DFT results

We ran r²SCAN on In2GaAsSb2 (Imm2, #44) ((010) biaxial strain, ε = +3.6%) and found that its lattice parameter a is 4.580 Å, its length of lattice vector b is 13.08 Å, its unit-cell edge length c is 6.483 Å, its mass per unit volume is 5.284 g/cm^3, its average nearest-neighbor distance is 2.669 Å and its minimum first-shell distance around In is 2.677 Å.